| crystal | space group | system | expt. | functional | remark | result |
|---|---|---|---|---|---|---|
| yttrium oxybromide | P4/nmm | temperature: 300, mass of: Br, mass: 103.4 | - | Boltzmann equation in r2SCAN+rVV10, with Br's mass set to 103.4 | - | κl,avg (300 K, BTE, r2SCAN, mass of one element modified) 5.12 W/m-K; maximum directional κL at 300 K from the r2SCAN phonon Boltzmann transport equation with one element's mass modified 7.17 W/m-K; smallest principal component of the lattice thermal conductivity tensor at 300 K from the Boltzmann transport equation with r²SCAN and a modified mass for one element 1.02 W/m-K; κL,max/κL,min at 300 K (r²SCAN, BTE, mass of one element modified) 7.02; isotopically pure average lattice thermal conductivity at 300 K (r2SCAN, BTE, one element's mass changed) 5.16 W/m-K; mean relative phonon linewidth at 300 K (BTE, r2SCAN, one element's mass changed) 1.8 % |
| TlBiO2 | Pm | - | - | HSE06 with spin-orbit coupling | - | Rashba parameter at the conduction band minimum (HSE06) 0.91 eV Å; HSE06 single-axis weight of the spin polarisation at the bottom of the conduction band 78 %; overall proportion of CBM spin polarization along one axis from HSE06 70 %; ΔE_valley (VBM, HSE06) 0.000 meV; HSE06 lowest direct band gap minus fundamental band gap, both including spin–orbit coupling 0.60 eV |
| Li3Se | P63/m | - | - | r2SCAN | - | net spin moment 0.00 μB/atom |
| NaGeAs | P63mc | - | - | r2SCAN | - | density 4.03 g/cm^3; cohesive energy per atom 2.96 eV per atom |
| antimonyl iodide | Cmce | - | - | r2SCAN | - | electron effective mass 0.35 m₀ |
| Y2Al | Pnma | - | - | r2SCAN | - | heat of formation -0.34 eV per atom |
| MoBeB | P63/mmc | - | - | PBEsol | - | net spin moment 0.00 μB/atom |
| RaPdH3 | I4/mcm | - | - | r2SCAN | - | calculated E_gap 0.00 eV |
| ZrTaTe6 | P21/m | - | - | r2SCAN+rVV10 | - | density 7.60 g/cm^3; E_hull (compound itself excluded from the hull) 22 meV/atom; cohesive energy per atom 4.23 eV per atom; electronic density of states at the Fermi level N(EF) 0.24 per eV per atom |
| MgBe3Ge2O8 | P3 | - | - | HSE06 | - | calculated minimum vertical gap between the valence and conduction bands 4.90 eV |
| YGaO3 | R3c | - | - | at 0 K, r2SCAN | - | largest component of the clamped Pockels tensor 2.89 pm/V; clamped n³r along the optimal direction 25.4 pm/V; maximum clamped n³r/ε (ε along the applied field) 1.11 pm/V |
| scheelite-type thorium germanate | - | - | - | r2SCAN, averaged at 300 K | - | direction-averaged hole mass 3.19 m₀ |
| BeO | P42/mnm | - | BeO (bromellite, P63mc): highest zone-centre phonon 1097 cm⁻¹ (Raman) | r2SCAN | without LO-TO splitting | top zone-centre optical mode 996 1/cm |
| KH2ClF6 | C2/m | - | - | HSE06 | - | mean atomic volume 18.2 Å3/atom |
| BaSbO2Cl | Cmcm | - | - | the Bethe-Salpeter equation (on r2SCAN's bands) | - | BSE-calculated electron–hole binding energy of the lowest-lying spin-singlet exciton 0.788 eV; exciton singlet–triplet splitting 387.6 meV |
| Lu2O3 | Pbcn | temperature: 300 | - | Boltzmann equation in PET-MAD, on a structure that the potential relaxed and DFT didn't | - | coherence fraction κC/κL at 300 K (MLIP, BTE) 5 %; proportion of heat-carrying phonon scattering due to 4-phonon interactions at 300 K (Peierls-Boltzmann equation, machine-learning force field) 4 %; phonon mean free path at 50% cumulative lattice thermal conductivity at 300 K (BTE, machine-learning potential) 66.7 nm |